Calculated properties

optB88-vdW//rev-vdW-DF2 run on MoHCp2 adsorbed on Mo(111) (remark: the same calculation in rev-vdW-DF2 missed its lab check; some starts fell apart, so it may be short-lived) finished: formation energy (against Mo(s), CH4(g) and H2(g)) = 7.21 eV